formula & symmetry & system & measured & theory & remark & result \\
\hline
cubic Zn$_{3}$BeTe$_{4}$ & No. 215 & - & - & G0W0@r2SCAN (with r2SCAN's spin-orbit coupling added) & - & theoretical direct bandgap E$_{g}$,dir (G0W0 with SOC) 2.88 eV; theoretical energy difference between the lowest direct and fundamental quasiparticle gaps (G₀W₀ including spin–orbit coupling) 0.00 eV \\
monoclinic Ca$_{4}$Cu$_{2}$O$_{7}$ & No. 14 & - & - & r2SCAN+U & - & theoretical min. direct gap 1.21 eV \\
half-Heusler NdPdBi & - & - & - & HSE06 & 4f levels left out & theoretical energy gap 0.34 eV \\
orthorhombic NaCuZrS$_{3}$ & No. 62 & - & - & r²SCAN & - & cell volume per atom 20.0 A^3/atom \\
monoclinic ordered Hg$_{0.5}$Zn$_{0.5}$Te$_{0.25}$S$_{0.75}$ & No. 5 & - & - & r2SCAN+rVV10 & - & lattice contribution to the thermal conductivity along a at room temperature (Boltzmann transport, r2SCAN functional) 0.78 W m-1 K-1; lattice thermal cond. κ$_{latt}$ ∥ b (T = 300 K, r2SCAN, Boltzmann eq.) 0.76 W m-1 K-1; c-axis phonon thermal conductivity κ$_{ph}$ at room temperature (Boltzmann transport equation, r²SCAN meta-GGA) 0.71 W m-1 K-1; phonon mean free path at 50% cumulative lattice thermal conductivity at room temperature (BTE, r2SCAN) 8.4 nm; r2SCAN-BTE orientationally averaged lattice thermal conductivity at room temperature in the isotopically pure limit 0.75 W m-1 K-1; 4-phonon to total scattering rate ratio for heat-carrying modes (phonon BTE, r2SCAN, 300 K) 31.8 % \\
Y2Au & Pnma & - & - & r2SCAN, for the best-conducting or the mean polarisation & above a zero of ε1 at 0.69 eV that is too damped to count & lowest plasmon excitation energy (polarization-averaged or polarized along the best-conducting direction) 12.56 eV \\
hexagonal Hf$_{2}$Cr$_{3}$Si & No. 194 & - & - & r²SCAN & - & cell volume per atom 15.0 A^3/atom \\
tetragonal Li$_{4}$Zn$_{3}$In & No. 115 & - & - & r²SCAN & - & E$_{form}$ -0.27 eV/atom \\
CrB-type NbB & Cmcm & spin-orbit: if heavy & - & phonons alone in r2SCAN, at 300 K & - & ρ$_{ph}$(300 K) from r2SCAN with any SOC correction 9.65 μΩ·cm; r2SCAN electron mean free path at room temperature, including any spin-orbit correction 16.2 nm \\
Cu2S & P43212 & - & Cu2S (phase not stated): thermal conductivity = 0.00418 W/(cm K) (293.2 K, electrical conductivity 370 S/cm) & Boltzmann equation in r2SCAN & - & r2SCAN coherence fraction κ$_{C}$/(κ$_{P}$ + κ$_{C}$) at room temperature 20.67 %; κ$_{L}$,max/κ$_{L}$,min at room temperature (r2SCAN, BTE) 1.34; r2SCAN BTE phonon thermal conductivity κ$_{ph}$ in the direction of poorest heat conduction at room temperature 0.89 W m-1 K-1; mean relative phonon linewidth at room temperature (r2SCAN) 6.3 %; orientation-averaged phonon thermal conductivity at room temperature from r²SCAN Boltzmann transport calculations 1.09 W m-1 K-1 \\
monoclinic CuPO$_{3}$F (copper monofluorophosphate) & No. 14 & - & - & r2SCAN+U & - & G-modulus 21 GPa; Young's modulus 50 GPa \\
tetragonal ordered Mg$_{0.75}$Hg$_{0.25}$Te & No. 121 & (101) slab & - & r²SCAN & - & surface energy 0.42 J/m2 \\